YAl3N4 (Cm), Ga on Al's site, an ordered alloy, on the 2a site with 4 N neighbours at a mean 1.96 Å by DFT-r2SCAN (remark: this charge state isn't settled) -> distance from the Ga atom to its nearest neighbour, N (charge +1) 1.97 Å, displacement of the Ga atom from the lattice site (charge +1) 0.09 Å
InAl7N8 (Cm), Ga on In's site, an ordered alloy by DFT-HSE06 -> distance from the Ga atom to its nearest neighbour, N (charge 0) 1.93 Å, displacement of the Ga atom from the lattice site (charge 0) 0.01 Å
BN (F-43m, no. 216), B-site Ga by DD-RSH-CAM -> distance from the Ga atom to its nearest neighbour, N (charge 0) 1.78 Å, displacement of the Ga atom from the lattice site (charge 0) 0.00 Å